First-principles data

At the r2SCAN on r2SCAN+rVV10 geometries level, a surface Mo atom (bonded to O and 10 Mo, and to C of the adsorbate; 1.2 Å below the adsorbate-free surface's top heavy atom) beside intact adsorbed 3-hexyne on Mo(110), with half a layer of O in threefold hollows (2×1) (coverage 0.89 per nm²) (remark: a bond of the surface opens) shows a Bader charge of Mo (ground state) of 0.56 e and a Bader charge of Mo (with the core hole, counting its charge) of 0.08 e.